Simulation summary

hydroxylated m-HfO2(-111) (2.3 terminal OH and 2.3 μ-OH per nm²), band of the antisymmetric deformation of CH3 bonded to C (mixed with the scissor of CH2 bonded to two C; 2 modes per cell) at the reacting site after the step O-H* + Si(nPr)Cl3 → O-Si(nPr)Cl2* + HCl, simulation cell of 1.3 nm²; PBEsol (remark: not checked against measurements; the product may have lower forms; rough, from few k-points); infrared intensity (per cell, summed over both in-plane directions): 15 km/mol
α-cristobalite SiO2(101) surface with 4.9 NH2/nm², reaction N-H* + BCl3 → N-BCl2* + HCl (first ligand exchange), simulation cell of area 1.63 nm²; HSE06-D3(BJ)//r2SCAN+rVV10 (remark: r2SCAN+rVV10 missed its lab check on barriers; the surface is metastable, as it has a lower form); activation barrier (from the adsorbed state): 0.69 eV; transition-state energy (relative to the separated reactants): -1.03 eV; reverse barrier (from the adsorbed products): 0.20 eV; overall barrier (largest rise from any state to a later one, desorption included): 1.06 eV